Simulation summary

formula; symmetry; case; theory; remark; E_form [eV]
hexagonal CeNi₄B; P6/mmm, hexagonal; neutral B-site vacancy (V(B)), 36-atom simulation cell, with respect to the elemental phases; MACE-MPA-0 (machine-learned potential); -; 1.21
Ga5Al2As5Sb2; Cm; neutral Sb vacancy (next to 3 Al and 1 Ga), 42-atom cell, from the pure elements; MS-PBEl; doubtful: it includes the strain energy of another functional's geometry; 2.36
YIrZn4; F-43m; neutral Y-on-Zn antisite, 24-atom cell, from the pure elements; BLYP; doubtful: it includes the strain energy of another functional's geometry; 3.73
tetragonal Sc₂Pt₃CuSi₄; P4̄m2, tetragonal; neutral Si-on-Pt antisite defect (Si(Pt)) (5-fold site), 40-atom simulation cell, with respect to the elemental phases; PET-OMat-S (machine-learned potential); -; 2.34
YHfCu10; Pmmm; neutral Cu vacancy (site 1 of 5), 24-atom cell, from the pure elements; GGA-PBEsol; -; 0.98
trigonal MgBeZn₂Te₄; P3m1, trigonal; neutral Te-site vacancy (V(Te)) (next to 3 Mg and 1 Zn), 32-atom simulation cell, with respect to the elemental phases; HSE; doubtful: it includes the strain energy of another functional's geometry; 3.21
monoclinic SnGe₃Si₁₀; Cm, monoclinic; neutral Sn-on-Ge antisite defect (Sn(Ge)) (site 2 of 3), 28-atom simulation cell, with respect to the elemental phases; r²SCAN; doubtful: it includes the strain energy of another functional's geometry; 0.42
La5Zn3; P4/mmm; neutral H interstitial, 32-atom cell, Zn-rich; GGA-PBEsol; -; -0.84
Ag2SnBiTe4; P2/m; neutral Ag-on-Sn antisite, 32-atom cell, from the pure elements; r²SCAN+SOC; doubtful: it includes the strain energy of another functional's geometry; 0.79
tetragonal ordered Sr₀.₅Ca₁.₅Zn; P4mm, tetragonal; neutral Ca-site vacancy (V(Ca)) (13-fold site), 24-atom simulation cell, with respect to the elemental phases; HSE; doubtful: it includes the strain energy of another functional's geometry; 1.48
trigonal ordered Ta₁.₅Nb₀.₅TiC₃; P3m1, trigonal; neutral Ta-site vacancy (V(Ta)) (site 1 of 3), 48-atom simulation cell, with respect to the elemental phases; r²SCAN+SOC; doubtful: it includes the strain energy of another functional's geometry; 4.26
triclinic ordered MgSi₀.₅Ge₀.₅O₃; P1, triclinic; neutral Mg-site vacancy (V(Mg)) (6-fold site), 30-atom simulation cell, with respect to the elemental phases; r²SCAN; -; 5.84